At the r²SCAN level, CaNi2Sn2 [C2/m] shows a wavelength of the reflectance dip of 480 nm and a reflectivity at the dip of 37 %. According to r2SCAN+rVV10, BiBa2As2 [Cmmm, orthorhombic] has a wavelength of the reflectance dip of 550 nm and a reflectivity at the dip of 35 %. At the r²SCAN level, PdLa2N [Cmcm, orthorhombic] shows a wavelength of the reflectance dip of 500 nm and a reflectivity at the dip of 31 %. According to r²SCAN, Fe5Hf4Sc [P4/mmm, tetragonal] has a wavelength of the reflectance dip of 490 nm and a reflectivity at the dip of 48 %. At the r²SCAN level, AuPdBa4 [P4/mmm, tetragonal] shows a wavelength of the reflectance dip of 470 nm and a reflectivity at the dip of 13 %. At the r²SCAN level, Nb5Ta6 [C2/m, monoclinic] shows a wavelength of the reflectance dip of 560 nm and a reflectivity at the dip of 44 %. According to r²SCAN, HfMgAs2 [R-3m, rhombohedral] has a wavelength of the reflectance dip of 430 nm and a reflectivity at the dip of 28 %. According to r²SCAN, V4Cr3Pt [P4/mmm] has a wavelength of the reflectance dip of 630 nm and a reflectivity at the dip of 54 %. According to r²SCAN, InSc4 [I4/mmm, tetragonal] has a wavelength of the reflectance dip of 410 nm and a reflectivity at the dip of 42 %. According to r2SCAN+rVV10, CuAu-type copper indium diselenide has a wavelength of the reflectance dip of 440 nm and a reflectivity at the dip of 25 %. According to r²SCAN, Ni6Sc2C [P4/mmm, tetragonal] has a wavelength of the reflectance dip of 440 nm and a reflectivity at the dip of 46 %. At the r²SCAN level, LaZnGaAl2 [I-4m2] shows a wavelength of the reflectance dip of 510 nm and a reflectivity at the dip of 58 %.